Calculated properties

As measured, unstrained SiC (cubic, F-43m) has a smallest direct gap of 6.0 eV (300 K). Within PBEsol0, 3C-silicon carbide (F$\bar{4}$3m) (biaxial ε$_∥$ = +1.5%, (110) plane) is found to have a calculated minimum vertical band gap of 6.217 eV.

Within GLLB-SC, Mg2SSe (P3m1) is found to have a calculated minimum vertical band gap of 5.301 eV.

Experiment gives unstrained SrTiO3 (cubic perovskite, Pm-3m) a smallest direct gap of 3.75 eV (Γ-Γ). cubic strontium titanate (Pm$\bar{3}$m) (+3% strain along [111], no Poisson relaxation) was studied in GW (G₀W₀@PBE), where its calculated minimum vertical band gap equals 3.369 eV.

Cs2IBr (P4/mmm) was studied in GGA-PBE, where its calculated minimum vertical band gap equals 3.742 eV.

Within GGA-PBE, GeZr$_2$TiO$_8$ (P$\bar{4}$m2) is found to have a calculated minimum vertical band gap of 1.222 eV.

Within WC, Ga$_3$In$_2$P$_2$As$_3$ (Imm2) (at 4 GPa) is found to have a calculated minimum vertical band gap of 0.502 eV.

Al$_2$LuLaO$_6$ (I$\bar{4}$2m) (at 3 GPa) was studied in HSE06@PBE, where its calculated minimum vertical band gap equals 5.646 eV.

Cs2NaPb3I9 (P-3m1) was studied in HSE, where its calculated minimum vertical band gap equals 2.011 eV.

In experiments on C (Fd-3m), the smallest direct gap is 7.12 eV (diamond, single crystal, 133 K, reflectance). carbon (Fd$\bar{3}$m) was studied in HSEsol, where its calculated minimum vertical band gap equals 6.987 eV.

Zr$_2$TiHfO$_8$ (I$\bar{4}$2m) (biaxial ε$_∥$ = -1.5%, (110) plane) was studied in GGA-PBE, where its calculated minimum vertical band gap equals 3.479 eV.

RbAuO2 (Cmcm) (on the lattice of CsAuO2) was studied in GLLB-SC, where its calculated minimum vertical band gap equals 3.256 eV.

zirconium tetrachloride (P2/c) (at 1.5 GPa) was studied in PBE+D2, where its calculated minimum vertical band gap equals 3.350 eV.

Within GGA-PBE, Ti$_2$ZrHfO$_8$ (Pm) is found to have a calculated minimum vertical band gap of 3.434 eV.

Within HSE06@PBE, a 2D sheet of Mo$_3$SSe$_5$ is found to have a calculated minimum vertical band gap of 2.027 eV.

SnSi$_2$O$_6$ (C222) (with the lattice vectors of GeSi$_2$O$_6$) was studied in HSE06@PBE, where its calculated minimum vertical band gap equals 5.308 eV.

bismuth phosphide (R3m) was studied in GGA-PBEsol (remark: doubtful: the gap is so narrow that the bands may be crossed or inverted), where its calculated minimum vertical band gap equals 0.233 eV.